First-principles data

Compound	System	Theory	Remark	Result
α-cristobalite SiO₂(101) surface with 4.9 single silanol groups per nm²	band of the skeletal bend at O bonded to C and Hf (mixed with the skeletal bend at Hf bonded to five O; rock of CH3 bonded to C; 2 modes per cell) at the reacting site after the step O-H* + Hf(OEt)4 → O-Hf(OEt)3* + EtOH, 1.6 nm² supercell	rev-vdW-DF2	not checked against measurements; the product may have lower forms	infrared intensity (per cell, field normal to the surface) 20 km/mol
Ir(111) with no preadsorbed species	band of the skeletal bend at CH bonded to two C and Ir (mixed with the Ir-C stretch of CH bonded to two C and Ir; the 2nd highest in wavenumber of 4 such; one mode per cell) at the reacting site after the step RuCp2 → Ru(C5H5)* + C5H5*, 1.0 nm² supercell	PBEsol	not checked against measurements; the product may have lower forms	infrared intensity (per cell, field normal to the surface) 0.0 km/mol
β-phase Si₃N₄ (0001) surface with areal densities of 6.0 NH₂/nm² and 6.0 NH/nm²	band of the scissor of NH2 bonded to Si (one mode per cell) at the reacting site after the step N-HfCl3* + N2H4 → N-HfCl2(NHNH2)* + HCl (earlier: HfCl4 binds at N-H and loses Cl as HCl), 1.5 nm² supercell	PBEsol	not checked against measurements; the product may have lower forms; rough, from few k-points	infrared intensity (per cell, summed over both in-plane directions) 150 km/mol
Si(100)-(2×1), with one H on each dimer atom	band of the N-C stretch of CH2 bonded to C and N (mixed with the N-C stretch of CH3 bonded to N; the higher in wavenumber of 2 such; 3 modes per cell) at the reacting site after the step Si-H* + Hf(NEtMe)4 → Si-Hf(NEtMe)3* + HNEtMe, 1.2 nm² cell	r2SCAN+rVV10	not checked against measurements; the product may have lower forms	infrared intensity (per cell, field normal to the surface) 21 km/mol
hydroxylated α-Al2O3(0001), with 15.3 bridging OH per nm²	band of the bend of CH bonded to two C and Ru (mixed with the C-C stretch of CH bonded to two C and Ru; the 3rd highest in wavenumber of 5 such; 2 modes per cell) at the reacting site after the step O-H* + RuCp2 → O-Ru(C5H5)* + CpH, 1.4 nm² cell	PBEsol	not checked against measurements; the product may have lower forms	infrared intensity (per cell, field normal to the surface) 0.2 km/mol
2×1-reconstructed (001) face of Si₀.₇₅Ge₀.₂₅ otherwise covered with hydrogen	band of the umbrella of SiH3 bonded to Si (2 modes per cell) at the reacting site after the step Si2H6(g) → SiH3* + SiH3* (at the two atoms of one dimer (bare Si and bare Si)), 2.4 nm² supercell	r2SCAN+rVV10	not checked against measurements; the product may have lower forms	infrared intensity (per cell, field normal to the surface) 200 km/mol
bare Ge(100), with buckled dimers (p(2×2))	band of the Mo-O stretch of O bonded to Ge and Mo (one mode per cell) at the reacting site before the step MoO2Cl* → MoO2* + Cl* (earlier: MoO2Cl2 dissociates at its bond to Cl), 1.3 nm² cell	rev-vdW-DF2	not checked against measurements	infrared intensity (per cell, field normal to the surface) 0.5 km/mol
amorphous InGaZnO₄ with a surface OH density of 6.9 nm⁻²	band of the Al-O stretch of O bonded to Al, C and Ga (mixed with the skeletal bend at O bonded to Al, C and Ga; one mode per cell) at the reacting site after the step O-AlMe(OiPr)* + H2O → O-Al(OH)(OiPr)* + CH4 (earlier: AlMe2(OiPr) monomer binds at O-H and loses Me as CH4), 1.2 nm² supercell	r2SCAN+rVV10	not checked against measurements; one small patch, and a learned potential made the glass; the product may have lower forms	infrared intensity (per cell, field normal to the surface) 2.2 km/mol